Computed values

## P4/mmm TaRu(101) on P41212 TeO2(101)
r2SCAN+rVV10 results
shortest distance across: 1.86 Å
interface dipole: 0.29 eV

## amorphous Si0.8Zn0.2O1.8 on monolayer WSe2
dielectric-dependent PBE0 results
remark: a learned potential made the glass; this method failed its lab check
calculated insulator gap: 8.282 eV

## film of Sc5Si3(10-10) (P63/mcm) on AgScO2(0001) (R-3m)
r2SCAN+rVV10 results
remark: this method failed a lab check: work of separation
work of separation: 3.07 J/m²

## largely disordered Cd3Pd gate on amorphous HfO2, with 2 interfacial O atoms per nm²
DFT-r2SCAN results
remark: a learned potential made the glass; this method failed its lab check
effective work function: 4.666 eV